Computed values

BaMg2P2 (0001) deposited on rhombohedral gallium oxide (0001)
functional: r2SCAN+rVV10
work of separation per unit area: 1.94 J/m²
minimum atom–atom distance between film and substrate: 1.99 angstrom
dipole-induced potential shift at the interface: -0.40 eV

arsenic telluride (100) deposited on aluminum fluoride (0001)
functional: r2SCAN+rVV10
work of separation per unit area: 0.20 J/m²
minimum atom–atom distance between film and substrate: 2.78 angstrom
dipole-induced potential shift at the interface: -1.76 eV

Y3Ge4 (001) deposited on GST124 (0001)
functional: r2SCAN+rVV10
remark: this method failed a lab check: work of separation
work of separation per unit area: 1.02 J/m²

P4/mmm TiAlN2(001) [rock salt (100)] on P63/m Si3N4(10-10)
functional: r2SCAN+rVV10
remark: this method failed a lab check: work of separation
work of separation per unit area: 3.16 J/m²

molybdenum disilicide (001) deposited on silver thioarsenate (010)
functional: r2SCAN+rVV10
remark: this method failed a lab check: work of separation
work of separation per unit area: 1.42 J/m²

P-3m1 BaMg2Sb2(10-11) on P42/mmc PtS(110)
functional: r2SCAN+rVV10
work of separation per unit area: 1.25 J/m²
minimum atom–atom distance between film and substrate: 2.43 angstrom
dipole-induced potential shift at the interface: -1.97 eV

YAg (100) deposited on t-ZrO2 (001)
functional: r2SCAN+rVV10
remark: this method failed a lab check: work of separation
work of separation per unit area: 2.92 J/m²

hafnium trisulfide (001) deposited on Ba4As2O (001)
functional: r2SCAN+rVV10
work of separation per unit area: 0.58 J/m²
minimum atom–atom distance between film and substrate: 3.08 angstrom
dipole-induced potential shift at the interface: 1.52 eV